crystal & case & theory & remark & result \\
\hline
α-Ga$_{2}$O$_{3}$ & substitutional Ca impurity at the Ga site, optimal growth conditions for doping, Ca at -5.74 eV and Ga at -3.53 eV on a chemical-potential scale where the pure elements are 0 & r2SCAN with HSE06 band edges + a polaron self-interaction correction & not checked against measurements & E$_{form}$ at the VBM (q = 0) 3.04 eV \\
zinc-blende AlAs & complex formed by a H interstitial and a substitutional O impurity at the As site, charge +2, Cs symmetry, local vibrational mode: the 7th highest of 7, in a phonon gap & r²SCAN & its lab check passed, but had no case like this & harmonic ¹⁶O → ¹⁸O isotope shift for the defect O atom -1.7 cm⁻¹ \\